Computed values

Within r2SCAN+SOC, ScNi2In (space group Fm-3m) is found to have a density of states within about 0.4 eV of the Fermi level of 0.653 states/eV per atom.

Co-site Mn (site 3 of 3) in Fe$_6$Co$_5$Pd (space group P$\bar{3}$m1) (site fraction 1/15) was studied in HISS (remark: doubtful: the cells may be in different spin or electronic states, so their differences needn't come from the stated change), where its density of states within about 0.4 eV of the Fermi level equals 0.248 states/eV per atom, its spin polarisation near the Fermi level equals -17.04 %, its net spin moment of the cell equals 90.12 μB and its largest spin moment on one atom equals 3.566 μB.

ScIn$_2$Hf$_4$N$_7$ (space group C2/m) was studied in r²SCAN, where its density of states within about 0.4 eV of the Fermi level equals 0.160 states/eV per atom.

Within GGA-PBEsol, Ti5Ta (space group P2/m) (remark: doubtful: it relaxed to a cell whose proportions differ from the given one's by over 8%) is found to have a density of states within about 0.4 eV of the Fermi level of 1.558 states/eV per atom.

A neutral missing Pd atom in Pd$_2$Se$_3$ (space group R$\bar{3}$c) (30-site supercell) was studied in GGA-PBEsol, where its density of states within about 0.4 eV of the Fermi level equals 0.522 states/eV per atom.

Within LDA, a neutral Te vacancy in Sc3Sb2Te (space group P63/mmc) (48-atom cell) is found to have a density of states within about 0.4 eV of the Fermi level of 0.466 states/eV per atom.

Ge substituting for In in Ti3Ir4In (space group P4/mmm) (1 in 4) was studied in HSE12s, where its density of states within about 0.4 eV of the Fermi level equals 0.348 states/eV per atom.

A neutral missing Ge atom (next to 6 Nb and 3 Pd) in NbPdGe (space group P$\bar{6}$2m) (27-site supercell) was studied in GGA-PBEsol, where its density of states within about 0.4 eV of the Fermi level equals 0.732 states/eV per atom.

A neutral sulfur interstitial (S_i) in monoclinic VWS2Se2 (space group #6) (24 atoms per supercell) was studied in SOGGA, where its density of states within about 0.4 eV of the Fermi level equals 0.421 states/eV per atom, its spin polarisation near the Fermi level equals -3.78 %, its net spin moment of the cell equals 0.986 μB and its largest spin moment on one atom equals 0.269 μB.

Cu-site Li in Nb$_3$Mo$_3$CoCu (space group R3) (site fraction 1/4) was studied in r²SCAN, where its density of states within about 0.4 eV of the Fermi level equals 0.904 states/eV per atom, its spin polarisation near the Fermi level equals 13.56 %, its net spin moment of the cell equals 7.161 μB and its largest spin moment on one atom equals 1.520 μB.

Hf2TiGe2 (space group P4/mbm) was studied in AM05, where its density of states within about 0.4 eV of the Fermi level equals 0.779 states/eV per atom.

Within r2SCAN+rVV10, a neutral Ga vacancy (site 3 of 3) in Sr2Zn3Ga4Si (space group P-4m2) (30-atom cell) is found to have a density of states within about 0.4 eV of the Fermi level of 0.295 states/eV per atom.

Within r2SCAN+SOC, Nb$_3$TiC$_2$Sn$_2$ (space group P3m1) is found to have a density of states within about 0.4 eV of the Fermi level of 0.506 states/eV per atom.

Ti-site Gd in Ti$_2$C (space group I4$_1$/amd) (site fraction 1/16) was studied in r²SCAN, where its density of states within about 0.4 eV of the Fermi level equals 0.523 states/eV per atom, its spin polarisation near the Fermi level equals -0.20 %, its net spin moment of the cell equals 7.483 μB and its largest spin moment on one atom equals 6.892 μB.

Within BEEF-vdW, PtCo$_2$CuRuAl$_5$ (space group Cm) is found to have a density of states within about 0.4 eV of the Fermi level of 0.650 states/eV per atom and an energy of mixing from PtCo2Cu2Al5 and PtCo2Ru2Al5 in the C2/m structure of -1.837 meV/atom.

Within GGA-PBEsol, a neutral Ca interstitial in Ca2MgPd3Sb4 (space group P-4m2) (30-atom cell) is found to have a density of states within about 0.4 eV of the Fermi level of 0.329 states/eV per atom.

Within r²SCAN, C-site Ge in tetragonal YC$_2$ (site fraction 1/16) is found to have a density of states within about 0.4 eV of the Fermi level of 0.258 states/eV per atom.

Si-site Ga (site 1 of 4) in SnSi$_4$Ge$_5$ (space group R3m) (site fraction 1/16) was studied in WC, where its density of states within about 0.4 eV of the Fermi level equals 0.091 states/eV per atom.

NaSr$_2$Ta$_3$O$_9$ (space group P$\bar{3}$m1) was studied in BEEF-vdW, where its density of states within about 0.4 eV of the Fermi level equals 0.196 states/eV per atom.

Al-site Ga (4-fold site) in Ba$_5$Al$_5$Sn (space group P$\bar{6}$m2) (site fraction 1/20) was studied in HSE, where its density of states within about 0.4 eV of the Fermi level equals 0.285 states/eV per atom.

YFeC (space group P42/mmc) was studied in HSE, where its density of states within about 0.4 eV of the Fermi level equals 0.287 states/eV per atom, its spin polarisation near the Fermi level equals 15.66 % and its largest spin moment on one atom equals 2.696 μB.

In10N2As3PSb4 (space group Pm) was studied in GGA-PBEsol, where its density of states within about 0.4 eV of the Fermi level equals 0.129 states/eV per atom and its energy of mixing from In5NP2Sb2 and In5NAs2Sb2 in the R3m structure equals 0.151 meV/atom.

Within r²SCAN, TiNi$_4$Al$_5$ (space group P4/mmm) is found to have a density of states within about 0.4 eV of the Fermi level of 0.490 states/eV per atom.

Pt$_5$AgZn$_6$ (space group Cmmm) was studied in vdW-DF2, where its density of states within about 0.4 eV of the Fermi level equals 0.234 states/eV per atom.

Within MGGAC, InMnTiS3 (space group Cmcm) (remark: not the ground state; doubtful) is found to have a density of states within about 0.4 eV of the Fermi level of 0.332 states/eV per atom, a spin polarisation near the Fermi level of -75.57 % and a largest spin moment on one atom of 4.151 μB.

Within optB88-vdW, TiV5Sn2 (space group P-4m2) is found to have a density of states within about 0.4 eV of the Fermi level of 1.431 states/eV per atom.

Within optB88-vdW, Sb substituting for Te (site 6 of 6) in HfMo3Se2Te6 (space group P3m1) (1 in 24) is found to have a density of states within about 0.4 eV of the Fermi level of 0.262 states/eV per atom.

In-site Hg (4-fold site) in MgLa$_2$Zn$_4$In$_3$ (space group C222) (site fraction 1/9) was studied in r²SCAN, where its density of states within about 0.4 eV of the Fermi level equals 0.395 states/eV per atom.

A neutral La antisite on the Ni site (site 1 of 5) in LaScNi$_{10}$ (space group Pmmm) (24-site supercell) was studied in r²SCAN, where its density of states within about 0.4 eV of the Fermi level equals 0.855 states/eV per atom, its spin polarisation near the Fermi level equals -35.10 %, its net spin moment of the cell equals 4.623 μB and its largest spin moment on one atom equals 0.474 μB.

Within r²SCAN, a neutral missing N atom (next to 5 Ti and 1 V) in Ti$_2$VCN$_2$ (space group I4mm) (30-site supercell) is found to have a density of states within about 0.4 eV of the Fermi level of 0.451 states/eV per atom.

Within BEEF-vdW, Te-site Sb (next to 2 Pt and 1 Sn) in SnPtS$_2$Te$_2$ (space group Imm2) (site fraction 1/8) is found to have a density of states within about 0.4 eV of the Fermi level of 0.260 states/eV per atom.

Sr2Zn4In3Ge (space group C222) was studied in HSE, where its density of states within about 0.4 eV of the Fermi level equals 0.315 states/eV per atom.